{"formula": "monoclinic In4S3Se3", "sg": "C2, monoclinic", "case": "P-on-Se substitution (site 2 of 2), sublattice concentration 1/9", "xc": "DFT-PBEsol", "substitution energy [eV]": 1.9}
{"formula": "tetragonal Cd5SSe4", "sg": "I-4, tetragonal", "xc": "DFT-PBEsol", "cell volume per atom [Å³ per atom]": 27}
{"formula": "orthorhombic Ru2Al3", "sg": "Fmmm, orthorhombic", "xc": "r²SCAN-L", "density of states within about 0.4 eV of the Fermi energy [states/eV per atom]": 0.330}
{"formula": "tetragonal Fe4Pt", "sg": "I4/m, tetragonal", "xc": "EAM (force field)", "cell volume per atom [Å³ per atom]": 12}
{"formula": "orthorhombic Zr3NbN3", "sg": "Cmcm, orthorhombic", "xc": "PET-OMat-S (machine-learned potential)", "cell volume per atom [Å³ per atom]": 13}
{"formula": "tetragonal PtGaAl4", "sg": "I41/amd, tetragonal", "xc": "PET-OMat-S (machine-learned potential)", "cell volume per atom [Å³ per atom]": 18}
{"formula": "BaGaSbF", "sg": "P4/nmm", "case": "(100) surface, 9.6 Å film", "xc": "DFT-PBEsol", "electron affinity [eV]": 3.2}
{"formula": "cubic LaNiBi", "sg": "F-43m, cubic", "xc": "DSH", "calculated largest energy gap near the Fermi level [eV]": 0.287, "calculated E_gap (HOMO-LUMO) [eV]": 0.287}
{"formula": "tetragonal MoRh2Cu(100)", "sg": "I4/mmm, tetragonal", "case": "3.8 Å thick film", "xc": "BEEF-vdW", "workfunction [eV]": 5.2}
{"formula": "hexagonal CaHgSn(10-10)", "sg": "P63mc, hexagonal", "case": "16.6 Å thick film", "xc": "HSE12s", "calculated Eg [eV]": 0.0}
{"formula": "LaPd6Sb", "sg": "P4/mmm", "xc": "DFT (r2SCAN)", "cell volume per atom [Å³ per atom]": 17}
{"formula": "tetragonal Ca3MgIn4", "sg": "P4/mmm, tetragonal", "xc": "MACE-MPA-0 (machine-learned potential)", "elastic constant C44 [GPa]": 25.34, "Hill-averaged Poisson ratio": 0.276, "longitudinal sound speed in the polycrystalline material [km s⁻¹]": 3.458, "polycrystalline shear wave velocity [km s⁻¹]": 1.922, "θD^el [K]": 210.8}
{"formula": "Hf2TiSe2Te4", "sg": "C2/m", "case": "sheet, 2 layers", "xc": "DFT (LDA)", "calculated Eg [eV]": 0.0}
{"formula": "Rb2OsO2F4", "sg": "C2/m", "xc": "DFT-PBEsol", "remark": "doubtful", "electron band mass [m_e]": 4.02}
{"formula": "RhCo2Al4", "sg": "R-3m", "case": "neutral Al interstitial, 28-atom cell, from the pure elements", "xc": "hybrid DFT (HSE06)", "remark": "doubtful: it includes the strain energy of another functional's geometry", "E_form [eV]": -1.9}
{"formula": "orthorhombic Ca2PtAu", "sg": "Amm2, orthorhombic", "case": "neutral antisite Pt on the Au sublattice, 24-atom host supercell", "xc": "GAM", "density of states within about 0.4 eV of the Fermi energy [states/eV per atom]": 0.383}